RPBE//rev-vdW-DF2 run on Si* + MoBr4* → SiBr* + MoBr3* on Si-terminated Mo3Si(110) (remark: this method puts whole depositions too far uphill) finished: reaction energy for separately adsorbed reactants and products = -0.51 eV
PBEsol ΔSCF on r2SCAN geometries run on β-gallium(III) oxide [C2/m, no. 12], Ta at the Ga position (TaGa), charge +2, on the Ga site with 6 O at 1.94 to 2.07 Å, atom: Ga with 6 O at 1.90 to 2.18 Å, 3.1 Å from the defect (remark: such values missed their lab check, which had only other elements) finished: Ga 2p core-level shift relative to the same site in the perfect crystal = 0.93 eV, Ga 2p core-level binding energy shift relative to the average over Ga sites in the perfect crystal = 0.86 eV
DD-r2SCAN run on alpha-aluminum oxide [R-3c, no. 167], Rh interstitial defect (Rh(i)), net spin 1 μB at charge +2 and 2 μB at charge +1 (remark: from an extrapolated curve; such barriers missed their lab check, and real ones can be far lower) finished: hole capture barrier E_b (classical, CCD, initial charge state q = +1) = 1.83 eV
RPBE//rev-vdW-DF2 run on the reaction CH2CCHCCH* → CHCCHCCH* + H* on Al/Ir-terminated IrAl(110) finished: forward activation barrier from the adsorbed reactant = 0.56 eV, energy of the activated complex relative to the reactant in the gas phase = -1.67 eV
RPBE on rescaled r2SCAN geometries run on iridium [Fm-3m, no. 225], suspended (111)-oriented film, 0.67 nm in thickness,, 3 atomic layers, with 7.8 O atoms/nm² adsorbed in an ordered layer on the top face (remark: not checked against measurements) finished: surface binding energy per adsorbed O atom with respect to ½ O2 (negative if favourable, not ZPE-corrected) = -1.26 eV
r2SCAN+rVV10//rev-vdW-DF2 run on the reaction Si(CH3)3* → Si(CH3)2* + CH3* on Ru(0001) (remark: the same calculation in rev-vdW-DF2 missed its lab check) finished: forward activation barrier from the adsorbed reactant = 0.16 eV
ωB97X-D3(BJ) run on gaseous AgCl(CNMe)⁻, doublet, anion of: chloro(methyl isocyanide)silver finished: silver–chlorine distance = 2.365 Å, center–ligand internuclear distance R(Ag–C) = 2.063 Å, C–Ag–Cl interatomic angle = 176 deg
r2SCAN+rVV10 run on the 180° domain wall on (10-10) in wurtzite Al0.574Zn0.213Ti0.213N, the zigzag inversion boundary IDB*, one random arrangement of 216 sites (remark: not checked against measurements; the path didn't fully converge) finished: average domain wall migration barrier per unit area for a one-step advance of a flat wall = 327 mJ/m²
ωB97M-V//PBE0-D3(BJ) run on the gas-phase reaction GeH3(NEt2) → GeH2 + HNEt2 (remark: not checked against measurements) finished: enthalpy change of the reaction at 298 K = 134.4 kJ mol⁻¹, ΔG_r at 298 K and 1 bar = 88 kJ mol⁻¹, ΔG_r at 500 K and 1 bar = 55 kJ mol⁻¹, ΔG_r at 700 K and 1 bar = 24 kJ mol⁻¹
r2SCAN on HSE06 geometries run on zinc-blende GaAs [F-43m], vacancy of Ga, charge -1, spin 1, about C3v symmetry, nucleus: As with 4 Ga at 2.45 to 2.48 Å, 4.13 Å from the atom with the most spin, mean of 6 alike (remark: probably depends on the cell's size; the isotropic part lacks core polarization; in a test radical the isotropic part was over 25% off the all-electron value) finished: ⁷⁵As isotropic hyperfine coupling constant a_iso = 11.1 MHz, axial hyperfine interaction parameter b for ⁷⁵As (where A∥ = a + 2b) = 8.64 MHz
B3LYP-D4/C-PCM run on the aqueous cleavage of the Si-O bond of Si(OH)3-OSi(OH)3 (a cluster model of SiO2) by F⁻, 6 further explicit waters, etchant at 1 mol/L, associative path (remark: this method missed its lab check) finished: ΔG at 25 °C from the lower to the upper of the two points defining the ωB97M-V barrier = 79.4 kJ mol⁻¹
r2SCAN run on Σ83 (735)[11-2] symmetric tilt grain boundary in rock-salt TiC finished: nearest-neighbor C-C distance (shortest) = 1.39 Å, shortest C–Ti interatomic distance = 2.01 Å, nearest-neighbor Ti-Ti distance (shortest) = 2.78 Å
ωB97M-V//ωB97X-D3(BJ) run on gas-phase ion-pair formation e⁻ + TeHEt → TeH⁻ + C2H5⁺ + e⁻ (remark: not checked against measurements) finished: 0 K thermochemical limit for the reaction = 8.12 eV
RPBE run on Ti at the coincidence interface of Ru(0001) with bcc Ta(110), one solute atom per 0.76 nm², matched at 6:5 surface cells, rotated by 19.5°, Ta strained by 0.2% and -1.8% (remark: the same calculation in r2SCAN missed its lab check; an idealized interface, with no sites tried inside the Ta; the conductor would break within itself first) finished: ΔW_sep per solute atom (Rice-Wang), solute on the Ru fracture surface, negative for embrittlement = -0.21 eV
r2SCAN+rVV10 run on layered hexagonal GaN doped with 8.33 cat% Gd, held flat, clamped to the wurtzite phase's (0001) plane at -1% biaxial strain, one quasi-random Ga44Gd4N48 cell (remark: not checked against measurements) finished: unit-cell edge length a = 3.203 Å, lattice parameter c = 5.338 Å
PBEsol run on perovskite BaTiO3 with 1 Ca for Ti and 1 O vacancy in 8 formula units, lowest arrangement found, stress-free, space group P1, pseudocubic axes a ≤ b ≤ c (remark: not checked against measurements; a lower form of the perovskite cell exists; functionals give different space groups; the cell is polar, so this may be a frozen ferroelectric's response; includes local shifts around the defects) finished: ionic polarization calculated from formal charges = 9.8 μC/cm²
transition-state theory on optB88-vdW//r2SCAN+rVV10 run on bare W(110), reaction [C2H6N]* + Hf(OiPr)4 → OiPr* + [C2H6N]Hf(OiPr)3 (Hf(OiPr)4 = tetraisopropoxohafnium) at a full inhibitor layer of bis(dimethylamino)dimethylsilane (bound by SiMe2(NMe2)2 → SiC4H12N* + C2H6N*; 1.3 per nm²), 1.48 nm² cell, gas at 10 Pa (remark: not checked against measurements; from a constrained structure, not a true saddle; with estimated vibrations) finished: log10(net TOF / s⁻¹) at 150 °C, without competing reactions = -17.1, log10(net TOF / s⁻¹) at 250 °C, without competing reactions = -14.9, log10(net TOF / s⁻¹) at 350 °C, without competing reactions = -13.4
one-shot HSE06 on r2SCAN+rVV10 orbitals and geometries run on unsupported 5-cation-layer ZrO2 (101) slab cleaved from the tetragonal P42/nmc phase, indexed on a 3.6 × 3.6 × 5.2 Å cell, 1×2 cell, bare (remark: not checked against measurements) finished: surface energy σ (mean of both faces) = 1.12 J/m^2, energy difference E − E_m (m: bulk monoclinic P21/c phase) = 415.7 meV per cation, bulk energy of the parent phase with respect to monoclinic P21/c bulk = 96.6 meV per cation
HSE06 run on beta-silicon carbide, W at the Si position (WSi), in its lowest form at each charge (remark: not checked against measurements) finished: ε(+1/0) − E_VBM at ΔV/V = -1.5% (hydrostatic) = 1.794 eV, ε(+1/0) − E_VBM at ΔV/V = +1.5% (hydrostatic) = 1.730 eV, thermodynamic transition level +1/0 above the valence band edge for -2% biaxial strain on (001), in the most stable defect orientation = 1.814 eV, thermodynamic transition level +1/0 above the valence band edge for +2% biaxial strain on (001), in the most stable defect orientation = 1.625 eV, CTL (+1/0) from the valence band edge at -1% strain, [110] uniaxial loading, most favourable orientation = 1.730 eV, CTL (+1/0) from the valence band edge at +1% strain, [110] uniaxial loading, most favourable orientation = 1.723 eV
PBE0-D3(BJ)//ωB97X-D3(BJ) run on the gas-phase ion-pair formation e⁻ + c-C5HF7 → C5F7⁺ (SMILES FC1=[C]C(F)(F)C(F)(F)C1(F)F) (rearranged) + H⁻ + e⁻, parent molecule: 1,3,3,4,4,5,5-heptafluorocyclopentene (remark: not checked against measurements) finished: 0 K thermochemical limit for the reaction = 12.21 eV
HSE06 run on magnesium aluminum oxide spinel [Fd-3m, no. 227], As at the O position (AsO) (remark: a charge may not be stable; the host's gap may be too narrow; not checked against measurements) finished: triple donor level (3+/2+) above E_v = 2.56 eV, triple donor level (3+/2+) below E_c = 4.62 eV, double donor level (2+/+) above E_v = 2.62 eV, double donor level (2+/+) below E_c = 4.56 eV
PBE0-D3(BJ)//ωB97X-D3(BJ) run on gas-phase dissociation SnCl2(NMe2)2 → SnCl(NMe2)2 + Cl (remark: not checked against measurements) finished: BDE(0 K) = 3.55 eV
r2SCAN+rVV10 run on methylated amorphous SiO2 with 2.8 Si-CH3/nm² and 1.4 OH/nm² (model of SiOCH), tricarbonyl(2,3-dimethylbutadiene)ruthenium adsorbed on a full inhibitor layer of bis(dimethylamino)dimethylsilane (bound by SiMe2(NMe2)2 + H* → SiC4H12N* + C2H7N; 0.7 per nm²), 1.45 nm² cell (remark: not checked against measurements; one patch of a glass that a learned potential made; the slab may have a lower form) finished: energy of molecular adsorption, with negative values meaning bound = -0.61 eV
PBE0-D3(BJ) on r2SCAN+rVV10 geometries run on vitreous Sc2O3, one H2O molecule, at one cell's lowest site, centred 1.94 Å from the nearest atom of the undisturbed glass, closest contact H to O 1.26 Å (remark: not checked against measurements; a learned potential made the glass; bonds of the glass change; for the intact gas, which may also react with the glass) finished: energy of solution from the gas phase (negative if energetically favourable) = 0.47 eV